Calculated properties

Within HSE06, tetragonal Mg3Sc4Ru (space group P4/mmm) (remark: doubtful: it includes the strain energy of another functional's geometry) is found to have a ΔHf of -0.29 eV/atom.
Zn at the B position in thallium(I) orthoborate (space group P6₃/m, hexagonal) (1-in-4 replacement) was studied in r2SCAN, where its ΔE_sub equals 4.43 eV.
Within r2SCAN, a sheet of rhombohedral SiP (silicon monophosphide) (space group R3m) (2L) is found to have an ionization potential (IP) of 5.75 eV.
tetragonal Sc2Au3Ag (space group P4mm) was studied in r²SCAN+SOC, where its calculated band gap equals 0.00 eV.
Within HSE06, tetragonal HfCo2Al5 (space group I4/mmm) is found to have a calculated band gap of 0.00 eV.
Within rVV10, a sheet of triclinic CoSb2O3Br2 (space group P-1) (number of layers: 1) (remark: not the ground state; doubtful) is found to have an electron effective mass m* of 3.25 m0.
hexagonal SnCo3Ge2 (space group P6/mmm) was studied in r²SCAN+rVV10, where its electronic density of states near the Fermi level (within about 0.4 eV) equals 0.426 states/eV per atom.
Within SevenNet-0 (machine-learned potential), monoclinic GdMnSb2O8 (space group P2) (remark: doubtful: the cell and its end members may not have kept one structure) is found to have a GdSbO4–MnSbO4 mixing energy (P2/c endmembers as reference) of 33.34 meV atom⁻¹.
Within r2SCAN, hexagonal Sc4InGeC2 (space group P-6m2) is found to have an electronic density of states near the Fermi level (within about 0.2 eV) of 0.314 states/eV per atom.
Na2CdBr4 (space group Cmmm) was studied in vdW-DF-C09, where its cell volume per atom equals 28.5 Å3/atom.
stannite copper cadmium germanium selenide was studied in HSE06, where its calculated energy separation between the highest filled and lowest empty states equals 0.848 eV.
Within PET-MAD-S 1.6+D3(BJ) (machine-learned potential), the (11-20) surface plane of rhombohedral ZnAlPS (space group R3m) (13.4 Å thin film) is found to have a surface energy γ of 0.94 J/m^2.
O-site Cl (ClO) (site 3 of 5) in monoclinic ZnMoO4 (zinc molybdenum oxide) (space group C2/m) (sublattice concentration 1/16) was studied in HSE06, where its ΔE_sub equals 2.18 eV.
Within PBEsol, a neutral At monovacancy (VAt) in a sheet of LaOAt (24-atom supercell) is found to have a net spin magnetisation per cell of 1 μ_B and a largest local spin magnetic moment μ_spin of 0.054 μ_B.
Au substituting for Mg in MgCoF5 (space group C2/c) (1 in 8) was studied in r2SCAN (remark: not the ground state), where its ΔE_sub equals 9.09 eV.
Within SevenNet-0 (machine-learned potential), SnSi2Ge3 (space group C2/m) is found to have an isotropic shear modulus μ (Hill approximation) of 16.83 GPa, a modulus of elasticity (Hill average) of 45.61 GPa, an isotropic Poisson ratio (VRH) of 0.355, a Vickers hardness HV from an empirical formula of 2.542 GPa, a vL (polycrystal) of 4.082 km/s and an isotropic aggregate VS of 1.937 km/s.
Within r2SCAN, tetragonal TiTaMoAl (space group P4mm) is found to have an electronic density of states near the Fermi level (within about 0.2 eV) of 0.488 states/eV per atom and a mean Fermi velocity ⟨vF⟩ of 3.131 10⁵ m/s.
Within PBEsol, monoclinic V5Al2 (space group C2/m) is found to have a bulk modulus K of 167 GPa.
Zn-site Cu (CuZn) in tetragonal CdZnO2 (space group I-42d) (sublattice concentration 1/8) was studied in r²SCAN+D4 (remark: doubtful: the run may have ended in a false, metastable or unconverged electronic or spin state), where its net spin magnetisation per cell equals 1.074 μ_B and its largest local spin magnetic moment μ_spin equals 0.658 μ_B.
A neutral As vacancy (next to 4 Al and 2 Ga) in GaAl6P3As4 (space group P-1) (28-atom cell) was studied in HSE06, where its electronic density of states near the Fermi level (within about 0.4 eV) equals 0.164 states/eV per atom.
TiCr5Si2 (space group P-4m2) was studied in r2SCAN, where its ΔHf equals -0.20 eV/atom.
CuHgInTe3 (space group Cm) was studied in PET-OMat-S (machine-learned potential), where its isotropic shear modulus μ (Hill approximation) equals 15.79 GPa, its modulus of elasticity (Hill average) equals 41.68 GPa, its isotropic Poisson ratio (VRH) equals 0.320, its vL (polycrystal) equals 3.053 km/s, its isotropic aggregate VS equals 1.572 km/s and its Debye temperature derived from elastic moduli equals 163.4 K.
The (11-20) surface plane of hexagonal Sc2SbSe (space group P-6m2) (9.8 Å thin film) was studied in LDA, where its vacuum work function equals 4.16 eV.
Within WC, the (1 0 0) surface plane of tetragonal Tl2HgSiSe4 (space group I-42m) (11.9 Å thin film) (remark: doubtful: it includes the strain energy of another functional's geometry) is found to have a surface energy γ of 0.17 J/m^2.